DFT results

crystal & space group & system & theory & remark & result \\
\hline
VPbAsO6 (11-20) & P312 & 5.0 Å thin film & DFT (LDA) & doubtful: it includes the strain energy of another functional's geometry & specific surface energy 0.58 J m-2 \\
MnHf6AsP & P-6 & - & DFT (PBEsol) & - & magnetic moment 0.13 μ_B/atom \\
Ti4MnCu & P4/mmm & Hf substituting for Ti (13-fold site), 1 in 16 & r2SCAN+SOC & - & energy of substitution 0.33 eV \\
Mn3Cd2O8 (1 1 0) & C2/m & 15.1 Å thin film & hybrid DFT (HSE06) & not the ground state & average nearest-neighbor distance ⟨dNN⟩ 1.895 Å; slab thickness between the outermost nuclei 13.97 Å; minimum interatomic distance 1.685 Å \\